Computed values

Calculations on Fe2RhAu (I4/mmm) with r²SCAN yield a closest Fe–Au contact distance of 2.69 Å and a closest Fe–Rh contact distance of 2.69 Å.
Calculations on Y3Sc2Ge3 (P6_3/mcm) with r²SCAN yield a 4p-projected electron count per Ge site in the occupied bands of 3.3 and an EF-referenced center of mass of the occupied Ge 4p partial DOS of -2.27 eV.
Calculations on AuInSn (P-1) with r²SCAN yield a real part ε1 of the complex permittivity for 633 nm light of -18 and an imaginary permittivity ε″ at 633 nm of 31.
With r2SCAN+rVV10, we obtain for RbSrI2Br (P4/mmm) a hull distance of 105 meV atom⁻¹, a cohesive energy of 3.34 eV atom⁻¹, a mass density of 3.53 g/cm3 and a formation energy with SOC of -1.895 eV atom⁻¹.